- OZn, magnesium–vacancy defect pair (Mg_Zn–Vac_Zn), charge 0, spin 1, about C1 symmetry, nucleus: Zn with 4 O at 1.93 to 2.01 Å, 2.01 Å from the atom with the most spin: PBEsol on HSE06 geometries (remark: the isotropic part lacks core polarization) isotropic ⁶⁷Zn hyperfine coupling a -7.24 MHz, axial ⁶⁷Zn hyperfine coupling b (A∥ = a + 2b) 1.13 MHz